Calculated properties

* the reaction Hf(CH3)* + H* → Hf* + CH4* on Si-terminated HfSi(210) (axes b < c < a): optB88-vdW//rev-vdW-DF2 (remark: the same calculation in rev-vdW-DF2 missed its lab check; the saddle is only one stage's, and another may be higher; a lower minimum lies just before the saddle; DFT didn't follow the whole path) transition-state energy relative to the separately adsorbed reactants 0.86 eV
* a-Ga-Zn-O (cation ratio Ga:Zn = 1:1), Zn atom (bonded to 4 O; 3.34 Å from the defect) at interstitial H (charge -1; as H on metal; nearest metals Ga at 1.5 Å, Zn at 2.8 Å, Zn at 2.9 Å, Ga at 3.1 Å and Ga at 3.2 Å): LAK on r²SCAN geometries (remark: such values missed their lab check; a learned potential made the glass; usually not the lowest form at this charge) ⁶⁷Zn NQCC (C_Q) -24.6 MHz